Calculated properties

| Crystal | Space group | Functional | Result |
|---|---|---|---|
| LiAg2PdCl6 (lithium silver palladium chloride) | No. 1 | HSE06 | maximum absolute site-projected moment within Pd spheres 0.57 Bohr magnetons; maximum absolute site-projected moment within Cl spheres 0.14 Bohr magnetons |
| Al2TiCl8 | P21/c | HSE06 | maximum absolute site-projected moment within Ti spheres 1.56 Bohr magnetons |
| SrRuF5 (strontium ruthenium fluoride) | No. 15 | HSE06 | maximum absolute site-projected moment within Ru spheres 0.64 Bohr magnetons |
| Rb2BaLaF8 (rubidium barium lanthanum fluoride) | No. 119 | HSE06 | maximum absolute site-projected moment within F spheres 0.13 Bohr magnetons |